According to HSE, Cs2NaSbO4 [I-4] (at 1.5 GPa) has a computed energy gap of 4.62 eV.